crystal, symmetry, case, method, remark, result
InGaZnO4, P2/m, "vacancy of O next to interstitial H, with its cations ordered, on the O site with 3 In + 1 Zn neighbours at a mean 2.12 Å, net spin 1 μB at charge +2 and 0 μB at charge +1, in a metastable form at charge +1", r²SCAN, "one charge is never the lowest (negative U); the pair isn't bound at some charges; one vibration describes it poorly; from an extrapolated curve; such barriers missed their lab check, and real ones can be far lower", classical capture barrier from the configuration-coordinate curves (hole capture at charge +1) 0.00 eV
m-hafnium oxide, -, "interstitial rhodium atom, net spin 0 μB at charge +1 and 1 μB at charge 0", DD-r²SCAN, "one charge is never the lowest (negative U); the host also self-traps holes; such barriers missed their lab check, and real ones can be far lower", classical capture barrier from the configuration-coordinate curves (hole capture at charge 0) 2.05 eV; Marcus capture barrier (hole capture at charge 0) 1.69 eV
baddeleyite (zirconia), -, "interstitial fluorine atom, net spin 2 μB at charge +1 and 1 μB at charge 0, in a metastable form at charge 0", HISS, "the same atoms are lower as another defect; the host also self-traps holes; from an extrapolated curve; such barriers missed their lab check, and real ones can be far lower", classical capture barrier from the configuration-coordinate curves (hole capture at charge 0) 0.03 eV; Marcus capture barrier (hole capture at charge 0) 0.03 eV
wurtzite GaN, P63mc, "Si on N's site, net spin 1 μB at charge +2 and 2 μB at charge +1, in a metastable form at charge +2", HISS, "one charge is never the lowest (negative U); the same atoms are lower as another defect; the carrier changes its orbital on the way; from an extrapolated curve; such barriers missed their lab check, and real ones can be far lower", classical capture barrier from the configuration-coordinate curves (electron capture at charge +2) 1.91 eV; classical capture barrier from the configuration-coordinate curves (hole capture at charge +1) 0.00 eV
aluminum nitride (AlN), -, "substitutional germanium on the nitrogen site, net spin 1 μB at charge 0 and 0 μB at charge -1", r²SCAN, "such barriers missed their lab check, and real ones can be far lower", classical capture barrier from the configuration-coordinate curves (electron capture at charge 0) 1.15 eV; Marcus capture barrier (electron capture at charge 0) 1.15 eV; Marcus capture barrier (hole capture at charge -1) 1.13 eV
alpha-quartz silica, -, "pair made of an interstitial fluorine atom and an interstitial hydrogen atom, net spin 1 μB at charge +1 and 0 μB at charge 0, in a metastable form at charge +1", HISS, "from an extrapolated curve; such barriers missed their lab check, and real ones can be far lower", classical capture barrier from the configuration-coordinate curves (hole capture at charge 0) 0.26 eV; Marcus capture barrier (hole capture at charge 0) 0.29 eV
diamond cubic Si, Fd-3m, "Al on Si's site next to Au on Si's site, net spin 2 μB at charge 0 and 1 μB at charge -1", r²SCAN, "the spin is unsure; a lower electronic state was found; from an extrapolated curve; such barriers missed their lab check, and real ones can be far lower", classical capture barrier from the configuration-coordinate curves (electron capture at charge 0) 0.46 eV; classical capture barrier from the configuration-coordinate curves (hole capture at charge -1) 0.25 eV
beta-silicon nitride, #176, "substitutional phosphorus on the silicon site, net spin 1 μB at charge 0 and 0 μB at charge -1, in a metastable form at charge 0", HSE, "one charge is never the lowest (negative U); it has rearranged away from the named sites; the carrier changes its orbital on the way; one vibration describes it poorly; such barriers missed their lab check, and real ones can be far lower", classical capture barrier from the configuration-coordinate curves (electron capture at charge 0) 0.00 eV; Marcus capture barrier (electron capture at charge 0) 0.00 eV; Marcus capture barrier (hole capture at charge -1) 0.07 eV
4H-silicon carbide, -, "pair made of substitutional chlorine on the carbon site and a vacancy on the carbon sublattice, on the quasi-cubic site of C and the quasi-cubic site of C, net spin 0 μB at charge +3 and 1 μB at charge +2, in a metastable form at charge +3", HISS, "from an extrapolated curve; such barriers missed their lab check, and real ones can be far lower", classical capture barrier from the configuration-coordinate curves (electron capture at charge +3) 1.15 eV
diamond (carbon), -, "germanium–vacancy pair, net spin 1 μB at charge +1 and 2 μB at charge 0", r²SCAN, "such barriers missed their lab check, and real ones can be far lower", classical capture barrier from the configuration-coordinate curves (hole capture at charge 0) 0.30 eV; Marcus capture barrier (hole capture at charge 0) 0.21 eV
beta-Ga2O3, C2/m, "Fe on Ga's site, on the Ga site with 6 O neighbours at a mean 2.00 Å, net spin 4 μB at charge +1 and 5 μB at charge 0", HISS, "the spin is unsure; the host also self-traps holes; such barriers missed their lab check, and real ones can be far lower", classical capture barrier from the configuration-coordinate curves (hole capture at charge 0) 0.02 eV; Marcus capture barrier (hole capture at charge 0) 0.03 eV
indium phosphide (InP), -, "substitutional gold on the indium site, net spin 2 μB at charge 0 and 1 μB at charge -1", r²SCAN, "the spin is unsure; from an extrapolated curve; such barriers missed their lab check, and real ones can be far lower", classical capture barrier from the configuration-coordinate curves (electron capture at charge 0) 0.72 eV; classical capture barrier from the configuration-coordinate curves (hole capture at charge -1) 0.17 eV
sapphire (alumina), -, "interstitial carbon atom, net spin 0 μB at charge +4 and 1 μB at charge +3, in a metastable form at charge +3", HSE, "the same atoms are lower as another defect; an unsure charge correction; such barriers missed their lab check, and real ones can be far lower", classical capture barrier from the configuration-coordinate curves (hole capture at charge +3) 2.39 eV